Calculated properties

HSE06 on r²SCAN geometries gives 4H-SiC (P63mc) doped with 7.6×10²⁰ cm⁻³ O (1.56% of the Si sublattice) (neutral charge state, periodic dopant images, hexagonal site coordinated by 4 C, cell held at the pristine r2SCAN lattice, point symmetry m (Cs), SOC neglected) (remark: not checked against measurements) a computed energy gap of the pure host crystal of 3.136 eV.
r2SCAN gives InAlP2 (space group P-4m2) with 12.5% of the Al atoms replaced by C (1.4×10²¹ cm⁻³) (ordered alloy host, neutral dopants in a periodic supercell, lattice fixed at undoped r2SCAN values, C_s site, without spin-orbit coupling) (remark: not checked against measurements) a computed energy gap of the pure host crystal of 1.920 eV.
r2SCAN predicts that cubic SrTiO3 (Pm-3m) with Zr/(Zr+Ti) = 6.25% (1.0×10²¹ cm⁻³) (periodic charge-neutral doping, pristine r2SCAN lattice constants, SOC not included) (remark: not checked against measurements) has a computed energy gap of the pure host crystal of 2.279 eV.
HSE06 on r²SCAN geometries predicts that 4H-SiC (P63mc) with Be on 2.78% of the C sites (1.3×10²¹ cm⁻³) (periodic array of neutral dopants, site beside 4 Si (quasi-cubic), at the undoped r2SCAN lattice, site symmetry 3m, no spin-orbit coupling) (remark: not checked against measurements) has a computed energy gap of the pure host crystal of 3.137 eV.